Calculations on MoMn16Rh15Si16 [Cm, monoclinic] with r²SCAN yield a ρ of 7.36 g/cm3, a ΔE vs. competing phases of 27 meV/atom, a cohesion energy of 5.12 eV atom⁻¹ and a Fermi-level density of states of 0.30 per eV per atom.
Calculations on wurtzite-derived magnesium germanium nitride with r²SCAN yield a ρ of 4.42 g/cm3, a ΔE vs. competing phases of -255 meV/atom and a cohesion energy of 4.53 eV atom⁻¹. Experimentally, MgGeN2 (Pna21) has a density of 4.41 g/cm³ (X-ray density, X-ray powder diffraction).
Calculations on Ta3WRu [Cmcm, orthorhombic] with r²SCAN yield a ρ of 16.58 g/cm3, a ΔE vs. competing phases of -19 meV/atom, a cohesion energy of 7.93 eV atom⁻¹ and a Fermi-level density of states of 0.28 per eV per atom.
Calculations on olivine-type Cd2GeO4 [Pnma] with r²SCAN yield a ρ of 6.24 g/cm3, a ΔE vs. competing phases of -33 meV/atom and a cohesion energy of 4.05 eV atom⁻¹. As measured, it has a density of 6.4 g/cm³ (olivine, direct density measurement).
Calculations on Ca16Mg7TiBi16 [P1, triclinic] with r2SCAN+rVV10 yield a ρ of 5.65 g/cm3, a ΔE vs. competing phases of 18 meV/atom and a cohesion energy of 3.21 eV atom⁻¹.
With r2SCAN+U, we obtain for Cu3Co3Te2O12 [R-3, rhombohedral] a ρ of 6.14 g/cm3 and a ΔE vs. competing phases of 6 meV/atom.
With r2SCAN+D4, we obtain for Bi2SbSe3 [P-3m1] a ρ of 7.20 g/cm3, a ΔE vs. competing phases of 5 meV/atom and a Fermi-level density of states of 0.04 per eV per atom.
Calculations on Al8Sb7N [F-43m, cubic] with r²SCAN yield a ρ of 4.28 g/cm3, a ΔE vs. competing phases of 251 meV/atom, a cohesion energy of 3.40 eV atom⁻¹ and a Fermi-level density of states of 0.17 per eV per atom.